Calculated properties

| Compound | Space group | System | Method | Remark | Theoretical band gap [eV] | experiment |
|---|---|---|---|---|---|---|
| GdKTe2 | R-3m | +0.5% uniaxial strain along [1-100] | HSE06 | doubtful: the differences between the cells may be largely numerical noise or rounding | 1.66 | - |
| wurtzite MgSe | P63mc | -0.75% uniaxial strain along [1-100] | HSE06@PBE | - | 3.59 | unstrained MgSe (zinc blende, F-43m): band gap 4.05 eV (300 K) |